{"compound": "SnCdK2", "space_group": "Cmcm", "system": "temperature: 300", "method": "a constant relaxation time in r²SCAN", "Seebeck coefficient α (no doping, 300 K) [μV/K]": -122}